PBEsol on HSE06 geometries run on diamond cubic Si, point defect Co_Si, charge -2, spin 3/2, about Td symmetry, nucleus: Si with 4 Si at 2.35 to 2.36 Å, 3.84 Å from the atom with the most spin, mean of 12 alike (remark: sensitive to the k-mesh) finished: Voronoi atomic spin population ρ = 0.026 electrons
r²SCAN on PBEsol geometries run on PtSi (Pnma), Si randomly substituted for Pt, Pt-site fraction 6%, overall site fraction 3.0/100 (remark: the perfect host distorts too; many defects may have changed form on relaxing) finished: electronic density of states at the Fermi energy, N(E_F) = 0.25 states/(eV atom)
B2GP-PLYP-D3(BJ)//ωB97X-D3(BJ) run on the gas-phase dissociation AlF2(NH2) → AlF2 + NH2 (remark: not checked against measurements) finished: bond cleavage energy at 0 K = 4.56 eV
RPBE//r²SCAN+rVV10 run on clean InP(110), reaction H2S(g) → SH* + H* (dissociative adsorption; SH goes to the In atom and H to the P atom) at two bonded surface atoms (bare In and bare P), 1.47 nm² cell (remark: r2SCAN+rVV10 missed its lab check on barriers) finished: transition-state energy above the adsorbed reactants = 0.78 eV, energy of the activated complex with the isolated reactants taken as zero = 0.46 eV, E_a (reverse) = 1.06 eV
PBEsol run on wurtzite AlN doped with 33.3% Lu on the cation sites, (0001) film, -1% biaxial strain, one Al32Lu16N48 SQS (remark: not checked against measurements) finished: unit-cell parameter a = 3.284 Å, unit-cell dimension along the c axis = 5.160 Å
r2SCAN run on Ru (P63/mmc), O–O interstitial–interstitial complex, 96-atom host supercell (remark: not checked against measurements; the interaction reaches far, so further shells and periodic images may matter) finished: E_bind for the most energetically favourable geometry found (positive if bound) = 0.449 eV
LAK ΔSCF on r²SCAN geometries run on amorphous Ga-Zn oxide (Ga:Zn = 5:1), Zn atom (neighbours O at 1.90, 1.91 and 1.99 Å; nearest metal Zn at 2.94 Å; 2.82 Å from the defect) at interstitial H (charge +1; as a hydroxyl; nearest metals Zn at 2.4 Å, Ga at 2.6 Å, Ga at 2.6 Å, Zn at 2.8 Å and Zn at 2.8 Å) (remark: not checked against measurements; a learned potential made the glass; without the cell's charged background, about 0.2 eV higher per unit of positive charge) finished: E_B(Zn 2p) − ⟨E_B(Zn 2p, defect-free film)⟩ = 0.63 eV
PBEsol run on hydroxylated α-Al2O3(0001), with 15.3 bridging OH per nm², band of the antisymmetric Hf-Cl stretch of Cl bonded to Hf (one mode per cell) at the reacting site after the step O-H* + HfCl4 → O-HfCl3* + HCl, 1.4 nm² cell (remark: not checked against measurements; the product may have lower forms; less sure, as it couples to atoms that were held) finished: IR intensity per cell with the field normal to the surface = 4.5 km/mol
LAK + Boltzmann transport with a constant relaxation time run on SnRhLu (P-62m), r2SCAN-optimized geometry (remark: the same calculation in r2SCAN missed its lab check on Hall coefficients for a constant mean free path) finished: ordinary R_H (B ∥ a, B → 0, 295 K) = 1.52 ×10⁻¹⁰ m³/C, low-field ordinary Hall coefficient R_H at 295 K for B ∥ c = 9.33 ×10⁻¹⁰ m³/C, ordinary Hall effect (OHE) coefficient averaged over orientations at 295 K (weak field, negative for electrons) = 4.12 ×10⁻¹⁰ m³/C
rev-vdW-DF2 with HSE06 band edges run on Si2CN4 (Aea2), point defect As_i, chemical potentials referenced to the elemental phases (remark: a lower state may be missing; not checked against measurements) finished: defect formation energy at mid-gap = 3.30 eV, q minimizing the formation energy E_f(q) at E_F = E_g/2 above the VBM = -1 e
DD-RSH-CAM run on ordered PbZr0.5Ti0.5O3 (R3m), point defect Sn_Pb, site 3a, first coordination shell 9 × O, average site–O distance 2.77 Å finished: transition level (0/+2) above E_v = 1.50 eV, transition level (0/+2) below E_c = 2.89 eV
r2SCAN run on CoSi2 (Fm-3m), point defect v_Si finished: Ω_rel (supercell size: 96 sites) = -5.2 Å^3
r²SCAN on HSE06 geometries run on β-Si3N4 (P63/m), P_Si-v_N associate, charge +1, spin 1/2, on the N site with 3 Si at a mean 1.74 Å, about C1 symmetry, nucleus: N with 3 Si at 1.72 to 1.74 Å, 4.48 Å from the atom with the most spin (remark: this charge is never the stable one) finished: quadrupolar coupling constant C_Q for nitrogen-14 = -2.05 MHz, Voronoi atomic spin population ρ = 0.063 electrons
PBEsol run on Pt (Fm-3m), free-standing (110) slab, 1.8 nm thick,, 13 atomic layers thick, [001] transport direction, T = 300 K (remark: not checked against measurements) finished: ballistic Landauer conductance per width = 38.8 G₀/nm, ballistic electrical conductance divided by cross-section area = 1.67 ×10¹⁵ S/m², ratio of ballistic conductance per cross-sectional area to that of the bulk = 0.764, conductivity normalised by its bulk value at the same constant τ = 0.580
harmonic transition-state theory on RPBE//rev-vdW-DF2 run on reaction MoCp2* → Mo(Cp)* + (Cp)* on Si-terminated Mo3Si(110) finished: log10 k_fwd (s⁻¹) at 200 °C = 13.0, log10 k_fwd (s⁻¹) at 300 °C = 13.1, log10 k_fwd (s⁻¹) at 400 °C = 13.1, lg(k_rev/s⁻¹) at 300 °C, site-normalised, unit coverages = -0.4
transition-state theory on r²SCAN+rVV10 run on amorphous TiO2 with 4.1 OH per nm², Hf(NO3)4 adsorbed, 1.46 nm² cell (remark: not checked against measurements; one patch of a glass that a learned potential made) finished: molecular desorption activation energy from the local Arrhenius slope at 250 °C = 1.70 eV, log10 of the attempt frequency for molecular desorption in s⁻¹ at 250 °C = 20.0, 150 °C rate constant for desorption as the intact molecule, as log10(k/s⁻¹) = -0.2, 250 °C rate constant for desorption as the intact molecule, as log10(k/s⁻¹) = 3.7, 350 °C rate constant for desorption as the intact molecule, as log10(k/s⁻¹) = 6.3, 450 °C rate constant for desorption as the intact molecule, as log10(k/s⁻¹) = 8.2
ωB97M-V without VV10//ωB97X-D3(BJ) run on gaseous SbClBr, name: bromochloroantimony (remark: not checked against measurements) finished: electronic contribution to the mean static polarizability = 11.6 Å^3
LDA run on wurtzite Zn0.67Mg0.33O with Sn on 4.17% of the cation sites and compensating vacancies on 4.17% of the cation sites, stress-free, one quasi-random Zn28Mg16Sn2O48 cell, single domain (remark: not checked against measurements; functionals disagree widely) finished: piezoelectric tensor element e33 = 2.03 C m⁻²
rev-vdW-DF2 run on B substituting for one Mo atom at a depth of 5.0 Å in Si-terminated tetragonal MoSi2(112), boron relaxes away from the ideal site (remark: this method missed its lab check on pure metals; metastable, as the impurity lies lower away from the site) finished: ΔE for host + BH3(g) → host with B in place of one Mo + 3/2 H2(g) + Mo(s) = 3.96 eV
ωB97M-V//ωB97X-D3(BJ) run on gaseous HfF3Cl, name: chlorotrifluorohafnium finished: ΔE_relax (cation, neutral geometry → cation geometry) = -0.58 eV
r²SCAN+rVV10 run on initially bare Si0.5Ge0.5(100), with buckled dimers (p(2×2)), after adsorbing 8.2 Br per nm², 1.23 nm² cell (remark: a rebuilt layer, which a real surface needn't reach; one random arrangement of the alloy; this method missed its lab check on level shifts) finished: highest occupied state of the slab's upper half relative to the vacuum level = -5.79 eV, E_LUMO − E_vac for the upper half of the slab = -4.85 eV
HISS run on interstitial H near the a-Al2O3/a-In3GaZn2O8 interface, 0.5 Å deep in the amorphous In3GaZn2O8 measured from interface #1, number of bonds: 1 to O for charge +1 e, 1 to Ga and 1 to Zn for charge -1 e (remark: one site in one model; the same calculation in HSE06 missed its lab check) finished: U_eff (q = 0) = -3.72 eV
ωB97M-V//ωB97X-D3(BJ) run on Mo(O2CH)3⁺ → Mo(O2CH)2⁺ + O2CH (gas phase) (remark: not checked against measurements) finished: ΔE of dissociation at 0 K = 4.05 eV
B3LYP-D4/C-PCM with 12 explicit outer waters run on [Ce(H2PO4)(OH)(H2O)6]²⁺(aq), dodecahedral, singlet, ligand bound by 1 phosphoryl O, protonated at phosphoryl O ×2; ligand, in any protonation state: phosphate finished: average distance from cerium to the bound phosphoryl oxygen = 2.279 Å, mean cerium–oxygen distance for coordinated OH⁻ = 2.081 Å, average cerium–water bond length = 2.515 Å, n_HB donated to outer-shell waters = 12, n_HB accepted from outer-shell waters = 4